Simulation summary

cadmium zinc sulfide Cd3ZnS4 (Pm)
functional: DFT (PBE)
electron effective mass: 0.14 m_e

lanthanum germanide La2Ge (P6_3/mmc)
functional: PBEsol+SOC
computed band gap: 0.00 eV

AlBN2 (P-4m2), +2% biaxial strain in the (100) plane, other dimensions held
functional: HSE06@PBE
computed smallest direct gap: 4.352 eV

NbSeTe (P-6m2)
functional: PBE+D3(BJ)
formation energy: -0.63 eV/atom

Tb-Eu-Pd compound Tb2EuPd3 (Pnma)
functional: PBE+U
lattice constant a: 22.10 Å
lattice constant b: 4.458 Å
lattice constant c: 5.810 Å

h-BN, at 4.5 GPa
functional: r²SCAN+rVV10
electron effective mass: 0.43 m_e

NbWSSe3 (P3m1), -1% biaxial strain in the (0001) plane
functional: r²SCAN+D3(BJ)
lattice constant a: 3.314 Å
lattice constant c: 12.78 Å
density: 7.457 g/cm³
mean distance to the nearest neighbour: 2.513 Å
shortest distance from Nb to its first shell of neighbours: 2.450 Å
longest distance from Nb to its first shell of neighbours: 2.581 Å

wurtzite GaAs (P6_3mc), +1.5% uniaxial strain along [0001], other dimensions held
functional: WC
remark: doubtful: the gap is so narrow that the bands may be crossed or inverted
computed smallest direct gap: 0.105 eV
experiment: unstrained GaAs (zincblende, F-43m): band gap = 1.43 eV

cobalt nitride Co4N (Pm-3m), spins ferromagnetic
functional: DFT (PBEsol)
magnetic moment: 1.23 μB/atom

Ge2Si3 (Cm)
functional: DFT (PBE)
hole mass (harmonic mean over directions): 0.156 m_e

SnPtS3Se (P3m1), +1.6% biaxial strain in the (0001) plane, other dimensions held
functional: PBE+D3(BJ)
energy relative to the unstrained cell: 5.900 meV/atom
mean in-plane stress, positive in tension: 2.916 GPa

lanthanum scandium aluminum oxide La2ScAlO6 (P4/mcc)
functional: DFT (PBEsol)
electron effective mass: 0.67 m_e

GeSi7C8 (Pm)
functional: DFT (PBEsol)
hole mass (harmonic mean over directions): 0.689 m_e
shear modulus (Hill average): 180.8 GPa
Young's modulus (Hill average): 424.7 GPa
Poisson's ratio (Hill average): 0.175
Vickers hardness (empirical estimate): 27.29 GPa

tetragonal rutile SnO2
functional: DFT (PBEsol)
remark: without LO-TO splitting
highest zone-center phonon: 737 cm-1
experiment: highest zone-centre phonon = 782 cm⁻¹ (rutile, single crystal, B2g)

cadmium zinc sulfide CdZnS2 (P3m1), -1.2% uniaxial strain along [1-100]
functional: Stillinger-Weber (force field)
volume: 22.0 Å³/atom

WSiC2 (P3m1), +0.75% biaxial strain in the (0001) plane
functional: DFT (PBE)
density of states within about 0.2 eV of the Fermi level: 0.258 states/eV per atom
mean Fermi velocity: 4.705 10⁵ m/s
energy relative to the unstrained cell: 1.874 meV/atom
mean in-plane stress, positive in tension: 3.451 GPa

Pd3PtGe2Si2 (Pm), +6.75% shear strain between [010] and [001]
functional: DFT-LDA
density of states within about 0.2 eV of the Fermi level: 0.277 states/eV per atom

face-centered cubic Ir
functional: SCAN
density of states within about 0.2 eV of the Fermi level: 0.765 states/eV per atom
mean Fermi velocity: 8.839 10⁵ m/s

VTa2C3 (P-3m1)
functional: revPBE
computed band gap: 0.00 eV

Ga3Al3N5P (Cm), +1.5% biaxial strain in the (001) plane
functional: DFT (PBEsol)
longest distance from Al to its first shell of neighbours: 1.935 Å
strain normal to the (001) plane: -1.208 %

Ti-Ta-W-Co compound Ti2TaWCo8 (P3m1)
functional: DFT (PBE)
volume: 12.3 Å³/atom

CdSbSnI (Pmmn), at 1.5 GPa
functional: PBE+D3(BJ)
density of states within about 0.2 eV of the Fermi level: 0.368 states/eV per atom

rhombohedral Sb, -3% biaxial strain in the (10-10) plane, other dimensions held
functional: PET-OMat-S (machine-learned potential)
energy relative to the unstrained cell: 15.67 meV/atom
mean in-plane stress, positive in tension: -3.000 GPa

scandium aluminum gallium oxide Sc2AlGaO6 (R3)
functional: DFT (PBE)
remark: doubtful: it includes the strain energy of another functional's geometry
formation energy: -2.90 eV/atom